Simulation summary

Q: What does G0W0@ωB97X-D3(BJ)//ωB97X-D3(BJ) give for gaseous AsCl2(OiPr) (name: dichloro(isopropoxy)arsine) (remark: not checked against measurements)?
A: The ionisation energy of occupied level 16, counted from the highest, degenerate levels grouped is 20.5 eV, the ionisation energy of occupied level 17, counted from the highest, degenerate levels grouped is 22.8 eV, the ionisation energy of occupied level 18, counted from the highest, degenerate levels grouped is 24.8 eV, the ionisation energy of occupied level 19, counted from the highest, degenerate levels grouped is 25.0 eV, the ionisation energy of occupied level 20, counted from the highest, degenerate levels grouped is 26.0 eV and the ionisation energy of occupied level 21, counted from the highest, degenerate levels grouped is 31.6 eV.